First-principles data

Crystal  Symmetry  System  Theory  Remark  Result  measured
Ag2YbLiSb2  #164  (0001) biaxial strain, ε∥ = +3%, ε⊥ = 0  r²SCAN+SOC  doubtful: the average over energy may be far from the value at the Fermi level itself, and can even change the other way  DOS near EF (about ±0.2 eV) 1.870 states/eV per atom  -
SnGeS3  #162  at the lattice parameters of SnGeSe3  r²SCAN+rVV10  -  DOS near EF (about ±0.2 eV) 0.556 states/eV per atom  -
Cr6V7  #166  (0001) biaxial strain, ε∥ = +4.5%, ε⊥ = 0  PBEsol  -  calculated energy gap 0.00 eV  -
Ni3Ta  #221  at the lattice parameters of TaRh3  LDA  -  calculated energy gap 0.00 eV  -
27H-SiC  -  uniaxial [11-20] strain of -0.5%  MS1  -  calculated energy gap 2.33 eV  unstrained SiC (6H, P63mc): band gap 2.9 eV (298 K)
V3W2  C2/m  -  HSE06  -  calculated energy gap 0.00 eV  -
TiHf2S4Se2  #8  +1% biaxial strain parallel to (001)  vdW-DF-C09  -  calculated energy gap 0.33 eV  -
C16H10ZnN4O2  #2  at p = 2 GPa  HSE06+D3(BJ)  doubtful  CBM effective mass 5.86 mₑ  -
V2NiRh  Cmcm  +2% uniaxial strain along [100]  MACE-MPA-0 (machine-learned potential)  -  mean atomic volume 13.0 Å3/atom  -
HgMnF2  #12  -  r2SCAN  -  maximum local spin moment 4.611 Bohr magnetons  -
Fe2Rh5Si  Pbam  -  SOGGA  -  mean atomic volume 12.9 Å3/atom  -
Mg7S5Se2  #166  (0001) biaxial strain, ε∥ = -2.4%, ε⊥ = 0  r2SCAN  -  directionally averaged hole effective mass (harmonic mean) 0.526 mₑ; strain energy per atom 13.54 meV per atom; average of the two in-plane principal stresses (tension taken as positive) -5.113 GPa  -
GaAuPd2  #131  -  r2SCAN  -  ρ_calc 12.87 g/cm3; average nearest-neighbor distance ⟨dNN⟩ 2.657 Å; a-axis length 6.563 Å; lattice constant c 5.745 Å; average of the 14 shortest interatomic distances from the Ga site 2.867 Å  -
SnAs4Se7  P-3m1  -  MS2  -  calculated direct band gap 0.432 eV  -
wurtzite ZnTe  -  -2.4% biaxial strain parallel to (10-10)  CHGNet 0.3.0 (machine-learned potential)  -  strain energy per atom 4.160 meV per atom; average of the two in-plane principal stresses (tension taken as positive) -0.862 GPa  -
La5P4Sb  C2/m  -  PBEsol  -  shortest Sb–X distance (X in the first shell) 3.138 Å; distance from antimony to the furthest atom in its first coordination sphere 3.162 Å  -